Calculated properties

Calculations on gaseous C5F12 (name: perfluoropentane) with ωB97M-V//ωB97X-D3(BJ) yield a proportion of C 2p character in the MO containing the added electron in the highly elongated anion of 51 %, a proportion of F 2p character in the MO containing the added electron in the highly elongated anion of 38 %, a share of the extra electron's orbital in the much stretched anion that lies outside the free atoms' occupied shells of 5 % and a root-mean-square radius of the extra electron's orbital in the much stretched anion of 1.6 Å.
Calculations on gaseous i-C3F7CN (name: heptafluoroisobutyronitrile) with ωB97M-V//ωB97X-D3(BJ) yield a proportion of C 2p character in the MO containing the added electron in the highly elongated anion of 46 %, a proportion of F 2p character in the MO containing the added electron in the highly elongated anion of 32 %, a proportion of N 2p character in the MO containing the added electron in the highly elongated anion of 16 % and a root-mean-square radius of the extra electron's orbital in the much stretched anion of 1.7 Å.
With ωB97M-V//ωB97X-D3(BJ), we obtain for gaseous c-C4H2F6 (name: 1,1,2,2,3,3-hexafluorocyclobutane) (remark: the ion is at best metastable) a proportion of C 2p character in the MO containing the added electron in the highly elongated anion of 48 %, a proportion of F 2p character in the MO containing the added electron in the highly elongated anion of 38 %, a share of the extra electron's orbital in the much stretched anion that lies outside the free atoms' occupied shells of 6 % and a root-mean-square radius of the extra electron's orbital in the much stretched anion of 1.6 Å.
With ωB97M-V//ωB97X-D3(BJ), we obtain for gaseous c-C4HF7 (name: heptafluorocyclobutane) a proportion of C 2p character in the MO containing the added electron in the highly elongated anion of 52 %, a proportion of F 2p character in the MO containing the added electron in the highly elongated anion of 37 %, a share of the extra electron's orbital in the much stretched anion that lies outside the free atoms' occupied shells of 5 % and a root-mean-square radius of the extra electron's orbital in the much stretched anion of 1.7 Å.